Simulation summary

RPA@r2SCAN predicts that intermetallic NbPd2Au (R-3m) has an energy of formation of -0.21 eV per atom.
MACE-MPA-0 (machine-learned potential) predicts that Pb3SiO (Pm-3m) has an energy of formation of -0.12 eV per atom.
LAK predicts that Pt4Al (I4/m) (remark: doubtful: it includes the strain energy of another functional's geometry) has an energy of formation of -0.44 eV per atom.
N12 predicts that RuPN (Cm) (remark: doubtful: it includes the strain energy of another functional's geometry) has an energy of formation of -0.10 eV per atom.
DFT-r2SCAN gives intermetallic La3RhZn3Sn2 (P-62m) an energy of formation of -0.69 eV per atom.
r2SCAN+rVV10 gives Ti3SnSe3Te5 (P3m1) an energy of formation of -0.66 eV per atom.
DFT-r2SCAN gives Ga3PAs2 (Immm) an energy of formation of -0.04 eV per atom.
DFT-HSE06 predicts that BaCaMn4Sb4 (barium calcium manganese antimonide) (Pm) (remark: doubtful: it includes the strain energy of another functional's geometry) has an energy of formation of -0.21 eV per atom.
DFT-PBEsol gives WSi2 (Cmcm) an energy of formation of -0.17 eV per atom. In the lab, WSi2 (I4/mmm) shows a formation enthalpy of -91.8 kJ/mol, or -0.317 eV/atom.
MACE-MPA-0 (machine-learned potential) predicts that InGaS3 (P63/mmc) has an energy of formation of -0.51 eV per atom.
DFT-HSE06 gives Rb2LaInO4 (rubidium lanthanum indium oxide) (P2/m) (remark: doubtful: it includes the strain energy of another functional's geometry) an energy of formation of -2.06 eV per atom.
r2SCAN+D4+SOC gives intermetallic HgCu5 (Amm2) an energy of formation of 0.11 eV per atom.